Q: What does PBEsol give for the band of the symmetric Si-Cl stretch of Cl bonded to Si (mixed with the motion of the slab's own bonds; Si-Si stretch of Si bonded to three Cl and Si; one mode per cell) at the reacting site after the step SiHCl3(g) → SiCl3* + H* (at the two atoms of one dimer (bare Si and bare Si)) on bare Si(001) slab with the (2×1) reconstruction (A_cell = 2.4 nm²) (remark: the product may have lower forms)?
A: The average bond length for the stretching mode is 2.056 Å.